monoclinic HfO2 (space group P21/c), Si on Hf's site next to Sr on Hf's site, charge -2
functional: r2SCAN
QTAIM charge of a single Hf atom 4.5 Å away from the defect centre: 2.64 e